Calculated properties

Q: What does rev-vdW-DF2//r2SCAN+rVV10 give for the reaction In(CH3)3(g) → In(CH3)2* + CH3* (dissociative adsorption; the two halves go to the two atoms of one dimer) at whichever two nearby dimer atoms give the lowest path (bare Si and bare Si) on clean Si(001)-2×1 (2.36 nm² cell) (remark: not checked against measurements)?
A: The adsorption energy before reaction (negative if bound) is -0.91 eV.

Q: What does HSE06 + a hydrogenic model with r2SCAN's band mass give for Gd_Mg in ordered Mg0.5Zn0.5O (space group Pmc21) (atomically ordered alloy) (remark: the host's gap may be too narrow; this method missed its lab check; 4f levels left out)?
A: The transition level above valence band (+1/0) is 3.78 eV and the transition level below conduction band (+1/0) is 0.08 eV.

Task: estimate the HSE06 result for the Ga_Zr-F_O complex in monoclinic ZrO2 (ground-state structure at each charge state q) (remark: not checked against measurements).
Answer: lowest principal value of the elastic dipole (positive if it expands the crystal) (charge 0) -6.9 eV, middle principal value of the elastic dipole (positive if it expands the crystal) (charge 0) -2.1 eV and highest principal value of the elastic dipole (positive if it expands the crystal) (charge 0) 2.2 eV

Task: estimate the LAK on r2SCAN geometries result for an O atom (bonded to 3 In; 3.05 Å from the defect) at an O vacancy (charge 0; the missing O was bonded to 3 In; nearest metals In at 1.7 Å, In at 2.1 Å, In at 2.5 Å, In at 3.1 Å and In at 3.1 Å) in amorphous In-Ga-Zn-O (In:Ga:Zn = 4:1:1) (remark: such values missed their lab check; a learned potential made the glass; it may ionize in a larger cell).
Answer: quadrupole coupling C_Q of ¹⁷O 4.21 MHz

Q: What does HSE06 on r2SCAN geometries give for a Ga atom (bonded to 4 O; 2.66 Å from the defect) at interstitial H (charge -1; as a hydroxyl; nearest metals Ga at 2.3 Å, Zn at 2.4 Å, Ga at 2.6 Å, Ga at 2.7 Å and Zn at 2.8 Å) in amorphous Ga-Zn oxide (Ga:Zn = 1:2) (remark: such values missed their lab check; a learned potential made the glass; it may ionize in a larger cell; metals trap two of the electrons, and in HSE06 such forms are almost never as stable as charge +1)?
A: The quadrupole coupling C_Q of ⁷¹Ga is -21.3 MHz.

Q: What does r²SCAN give for interstitial C at the Σ3 (112)[1-10] symmetric tilt grain boundary in fluorite CoSi2 (number of solute atoms per unit GB area = 0.96 nm⁻²) (remark: not checked against measurements)?
A: The segregation energy from the same sort of site in bulk CoSi2 (negative if bound) (most stable site) is -0.71 eV.

Task: estimate the HSE06 on r2SCAN geometries result for a Ga atom (bonded to 5 O at 1.87 to 1.97 Å) in non-crystalline Ga-Zn oxide of metal composition Ga:Zn = 5:1 (defect-free, melt-quenched sample 3) (remark: such values missed their lab check; a learned potential made the glass; the sign means little, as η is near 1).
Answer: quadrupole coupling C_Q of ⁷¹Ga -8.8 MHz

Q: What does r²SCAN give for an O atom (bonded to 2 In and 2 Zn; to 2 In and 1 Zn without the defect; 3.06 Å from the defect) at an O vacancy holding one H (charge +1; as H on metal; the missing O was bonded to 1 In, 1 Ga and 1 Zn; nearest metals Ga at 1.7 Å, In at 2.3 Å, Zn at 2.4 Å, In at 3.3 Å and Zn at 3.3 Å) in amorphous In-Ga-Zn-O (In:Ga:Zn = 2:1:2) (remark: such values missed their lab check; a learned potential made the glass)?
A: The quadrupole coupling C_Q of ¹⁷O is -2.12 MHz and the field-gradient asymmetry η is 0.77.

Q: What does HSE06 ΔSCF on r2SCAN geometries give for the N_B-Al_B complex in h-BN (space group P63/mmc) (at the measured lattice, charge 0, atom: N with 3 N at 1.42 to 1.50 Å, part of the defect) (remark: such values missed their lab check)?
A: The core-level N 1s binding-energy shift (relative to the perfect crystal) is 3.37 eV.

Q: What does r2SCAN+rVV10 give for a surface Zn atom (bonded to 3 O; 1.4 Å below the adsorbate-free surface's top heavy atom) beside reacted SiH3(NiPr2) (split into C6H16NSi (on O) and H (on Zn)) on hydroxylated wurtzite ZnO(0001), with 5.6 bridging OH per nm² (coverage 0.92 per nm²) (remark: the slab has an unscreened polarization field; other products may be lower)?
A: The shortest bond length Zn-O is 1.93 Å and the longest bond length Zn-O is 1.96 Å.

Task: estimate the r2SCAN+rVV10 result for acetic acid adsorbed on α-cristobalite SiO2(101) with 4.9 Si-H per nm² (molecular adsorption, coverage 0.61 nm⁻²) (remark: not checked against measurements; at best metastable, as a reacted form is lower in r2SCAN+rVV10).
Answer: adsorption energy (negative if bound) -0.41 eV

Task: estimate the r²SCAN result for interstitial F in amorphous In-Ga-Zn oxide (In:Ga:Zn = 1:1:2) (mean over sites) (remark: a learned potential made the glass; not checked against measurements; a lower hop is often missed; one hop doesn't show how mobile it is).
Answer: lowest single-hop barrier (charge -1, F moves to another place) 1.09 eV

Q: What does r2SCAN+rVV10 give for a gain peak (mostly the scissor of PH2 bonded to Ge) in the infrared difference spectrum (after less before, reacting groups only, field normal to the surface, 20 cm-1 line width) of the step PH3(g) → PH2* + H* (at the two atoms of one dimer (bare Ge and bare Ge)) on clean Ge(001)-2×1 (2.6 nm² cell) (remark: the product may have lower forms)?
A: The harmonic wavenumber is 1082 cm-1.

Task: estimate the ωB97X-D3(BJ) result for gas-phase silyl group transfer between VOCl3 and SiHCl3 producing VO(SiCl3)Cl2 and HCl (remark: a species has a lower, rearranged form).
Answer: reaction entropy at 298 K and 1 bar -8.3 J/(mol K) and zero-point contribution to the reaction enthalpy -7.5 kJ/mol

Q: What does r2SCAN+rVV10 give for Al on Sn's site in free-standing monolayer SnO (remark: the same atoms are lower as another defect; such values missed their lab check)?
A: The transition level above valence band (0/-1) is 2.65 eV, the transition level below conduction band (0/-1) is 0.77 eV and the transition level relative to the vacuum level (0/-1) is -3.21 eV.

Task: estimate the r²SCAN result for Be-substituted 3C-SiC (F-43m) at a doping level of 3.0×10²¹ atoms/cm³ (6.25% of Si lattice positions) (periodically repeated neutral impurity with -43m point symmetry, at the pure host's r2SCAN lattice constants) (remark: not checked against measurements; another form is close in energy, and other methods may prefer it).
Answer: mean nearest-neighbor distance of Be 1.906 Å, displacement of Be from the lattice site 0.00 Å, mean nearest-neighbor distance of the replaced atom in the undoped host 1.887 Å, mean linear lattice strain if the cell were freed -0.118 %, linear lattice strain per dopant density -0.39 Å³ and calculated change in the band gap from the dopants' lattice strain alone -0.002 eV

Task: estimate the r²SCAN result for Os (space group P63/mmc) (in shear on (0001) along [2-1-10], other stresses relaxed) (remark: this method missed its lab check; in r2SCAN an instability sets in before the peak).
Answer: ideal shear strength (first peak of the true stress) 27.6 GPa and ratio of the ideal strength to the shear modulus 0.100

Q: What does ωB97X-D3(BJ) give for the reactant complex of the gas-phase reaction Ru(C2H5)Cp(CO)2 + SiCl(OSiH3)3 → Ru(C2H5)Cl(CO)2 + Si(OSiH3)3(cyclo[CHCHCHCHCH]) (singlet; second reactant: a molecular model of a chloride; surface modeled: silica)?
A: The Si-C distance (bond that the reaction forms) is 4.32 Å and the Si-C Mayer bond order (bond that the reaction forms) is 0.00.

Task: estimate the r2SCAN+rVV10 result for a surface Al atom (bonded to H and 3 N; 1.9 Å below the adsorbate-free surface's top heavy atom) beside intact adsorbed SiH4 on partially F-terminated AlN(0001) (three F to every four top Al atoms) (adsorbed at a surface density of 1.00 × 10¹⁴ per cm²) (remark: the slab has an unscreened polarization field; a bond of the surface opens).
Answer: bond length Al-H 1.75 Å, shortest bond length Al-N 1.85 Å and longest bond length Al-N 1.88 Å

Q: What does r²SCAN give for the Be_Ga-As_N complex in α-GaN (charge state +1) (remark: such values missed their lab check)?
A: The initial-state N 1s binding-energy shift from the perfect crystal (one atom 1.7 Å from the defect's centre) is 1.45 eV, the initial-state N 1s binding-energy shift from the perfect crystal (mean over 2 atoms 2.2 Å from the defect's centre) is 0.04 eV, the initial-state N 1s binding-energy shift from the perfect crystal (one atom 3.2 Å from the defect's centre) is 0.09 eV, the initial-state N 1s binding-energy shift from the perfect crystal (one atom 3.6 Å from the defect's centre) is 0.15 eV, the initial-state N 1s binding-energy shift from the perfect crystal (one atom 4.2 Å from the defect's centre, the lower in value of 2 sorts there) is 0.25 eV and the initial-state N 1s binding-energy shift from the perfect crystal (mean over 2 atoms 4.2 Å from the defect's centre, the higher in value of 2 sorts there) is 0.55 eV.

Task: estimate the HSE06 result for a near-interface V_O at the 4H-SiC(0001)/Al2O3 interface (5.4 Å into the amorphous Al2O3 from interface 1, the Si face, (0001), of 4H-SiC against Al2O3, total charge +1, reaction: H in the O vacancy → the vacancy + H on a nearby anion) (remark: one path at one site in one model; the products have a lower arrangement; not checked against measurements).
Answer: reverse barrier 1.39 eV and reaction energy (final less initial state) 0.87 eV

Q: What does RPBE//rev-vdW-DF2 give for the reaction CoCp2* → Co(Cp)* + (Cp)* on Co/Si-terminated CoSi(100) precovered with 10.2 H per nm² (supercell area of 1.56 nm²) (remark: a lower path may have been missed; DFT didn't follow the whole path)?
A: The energy of the transition state relative to the gas-phase reactant is 1.38 eV.

Task: estimate the ωB97M-V/C-PCM//B3LYP-D4 result for the In-As bond-breaking step in wet etching of InAs (modeled by the In(OH)2(H2O)-AsH2 cluster) by liquid water (hydrolysis in pure H₂O, 6 explicit waters in addition to the reactants) (remark: this method missed its lab check; includes the metal's uptake of water; the metal may hold too few waters).
Answer: Gibbs energy of the reactant complex relative to the separated reactants (25 °C) -39.8 kJ/mol, Gibbs energy of the first transition state relative to the separated reactants (2 H transfers, 25 °C) 91.7 kJ/mol, Gibbs energy of the intermediate relative to the separated reactants (with the bond whole and no new group other than water on the metal, 25 °C) 25.2 kJ/mol, Gibbs energy of the second transition state relative to the separated reactants (In-As breaks, 25 °C) 19.7 kJ/mol and Gibbs energy of the product complex relative to the separated reactants (25 °C) 16.5 kJ/mol

Task: estimate the r2SCAN on HSE06 geometries result for the Be_Si-B_C complex in 4H-SiC (4H polytype, charge -2, spin 1/2, on the hexagonal site of Si and the quasi-cubic site of C, about Cs symmetry, nucleus: C with 4 Si at 1.87 to 1.91 Å, 3.07 Å from the atom with the most spin, mean of 2 alike).
Answer: net spin on the atom (in its Voronoi cell) 0.038 electrons

Task: estimate the rev-vdW-DF2 result for the reaction Ni(tmeda)Cl2* → NiCl2* + tmeda* on Ni/Si-terminated NiSi(111) precovered with 7.8 Ni per nm² (1.54 nm² cell, tmeda: tetramethylethylenediamine) (remark: this method missed its lab check on clean surfaces' barriers; the path may rise further; only an estimate, as no saddle converged).
Answer: energy of the transition state relative to the gas-phase reactant -2.39 eV

Q: What does GGA-PBEsol give for the band of the bend of OH bonded to Ga (the higher in wavenumber of 2 such; one mode per cell) at the reacting site before the step O-H* + SiMe3(NMe2) → O-SiMe3* + HNMe2 on amorphous InGaZnO4 with 6.9 OH per nm² (1.2 nm² cell) (remark: not checked against measurements; one small patch, and a learned potential made the glass)?
A: The infrared intensity (per cell, field normal to the surface) is 21 km/mol.

Task: estimate the rev-vdW-DF2 result for CH2CHCCH adsorbed on the (100) facet of NiAl with Al as the terminating layer.
Answer: shortest bond from adsorbate C to surface Al 2.04 Å, C-H bond length within the adsorbate 1.10 Å and longest C-C bond length within the adsorbate 1.51 Å

Task: estimate the RPBE on r2SCAN geometries result for vacancy-mediated migration of Au in TiSi2 (space group Cmcm) (substituting for Si, with an Si vacancy partner, cell setting a < c < b) (remark: not checked against measurements).
Answer: solute-vacancy binding energy (positive if they attract) -0.15 eV

Task: estimate the r2SCAN-D4//ωB97X-D3(BJ) result for the reactant complex of the gas-phase oxidative addition Rh(C2H4)Cp + PH3 → RhH(C2H4)(PH2)Cp (S = 0) (remark: not checked against measurements).
Answer: enthalpy at 298 K relative to the separated reactants -178.9 kJ/mol

Q: What does HSE06 on r2SCAN geometries give for an O atom (bonded to 4 Zn at 1.91 to 2.01 Å) in non-crystalline In-Zn oxide of metal composition In:Zn = 1:3 (defect-free, melt-quenched sample 7) (remark: such values missed their lab check; a learned potential made the glass)?
A: The quadrupole coupling C_Q of ¹⁷O is -2.08 MHz.

Q: What does RPBE on r2SCAN+rVV10 geometries give for a shorted capacitor of wurtzite AlN (0001) between Pt(111) electrodes (8 cation planes thick, fcc Pt strained to fit the film, abrupt single-domain model, with 2/3 N added for each outermost cation at its top interface, polarized away from the top interface) (remark: the same calculation in HSE06 missed its lab check; an electrode reconstructed)?
A: The electron barrier (interface that the polarization points away from) is 3.36 eV, the electron barrier (interface that the polarization points toward) is 3.05 eV, the hole barrier (interface that the polarization points away from) is 0.97 eV and the hole barrier (interface that the polarization points toward) is 1.28 eV.

Task: estimate the HISS result for interstitial Ag near the a-Al2O3/a-InGaZn4O7 interface (d = 0.1 Å into a-InGaZn4O7 (interface 1), coordination 4 O for charge +3 and 4 O + 1 Zn for charge +1) (remark: one site in one model; shallow levels aren't counted; includes a wider rearrangement of the stack; the defect moves or rebonds away from this site; its depth differs with its charge).
Answer: stable charge with the Fermi level at the VBM of amorphous InGaZn4O7 3 e and stable charge with the Fermi level at the CBM of amorphous InGaZn4O7 1 e